According to RPBE//r²SCAN+rVV10, the reaction O-AlCl2* + H → O-AlCl* + HCl (ligand's removal by a hydrogen atom; following O-H* + AlCl3 → O-AlCl2* + HCl; the grafted Al is bonded to one O and one OH of the surface) on α-cristobalite SiO2(101) with 4.9 single silanols per nm² (1.63 nm² cell) (remark: not checked against measurements) has an activation barrier (from the adsorbed state) of 0.71 eV, a transition-state energy (relative to the separated reactants) of 0.79 eV, a reverse barrier (from the adsorbed products) of 0.30 eV and an overall barrier (largest rise from any state to a later one, desorption included) of 0.79 eV. At the HSE06-D3(BJ)//r²SCAN+rVV10 level, the reaction Si2H6 → SiH2(SiH3)* + H* (opening one of the surface's Si-Si bonds) on Si(100)-(2×1), with one H on each dimer atom (1.18 nm² cell) (remark: r2SCAN+rVV10 missed its lab check on barriers) shows an activation barrier (from the adsorbed state) of 2.26 eV and a transition-state energy (relative to the separated reactants) of 1.73 eV. According to rev-vdW-DF2//r²SCAN+rVV10, the reaction Mo(CO)6 → MoC6O6* (in which the surface's Si-N bond parts) on amorphous Si3N4 with F and NH surface densities of 4.3 and 4.3 nm⁻², respectively (1.16 nm² cell) (remark: r2SCAN+rVV10 missed its lab check on barriers; its edge-sharing tetrahedra may be unusually reactive; one patch of a glass that a learned potential made; the slab has a lower form) has an activation barrier (from the adsorbed state) of 1.97 eV and a transition-state energy (relative to the separated reactants) of 1.48 eV. At the RPBE//r²SCAN+rVV10 level, the reaction GeH4(g) → GeH3* + H* (dissociative adsorption) at two neighbouring rebonded atoms at a step's foot (bare Ge and bare Ge) on stepped silicon (001)-(2×1) surface, rebonded SB edge structure, all other surface sites capped by H (4.73 nm² cell) (remark: r2SCAN+rVV10 missed its lab check on barriers) shows an activation barrier (from the adsorbed state) of 0.13 eV, a transition-state energy (relative to the separated reactants) of 0.07 eV and a reverse barrier of 1.66 eV.